Simulation summary

We ran r²SCAN on Ag_{Si} in α-quartz silicon(IV) oxide in #154 and found that its Ag–O nearest-neighbour bond length for charge +3 is 1.92 angstrom and its off-center displacement of Ag (charge state +3) is 1.88 angstrom.

We ran DD-RSH-CAM on Ag_{Pb} in tetragonal lead(II) titanate in #99 (remark: this charge state isn't settled) and found that its Ag–O nearest-neighbour bond length for charge +1 is 1.94 angstrom, its off-center displacement of Ag (charge state +1) is 1.29 angstrom, its Ag–O nearest-neighbour bond length for charge -1 is 2.57 angstrom and its off-center displacement of Ag (charge state -1) is 0.04 angstrom.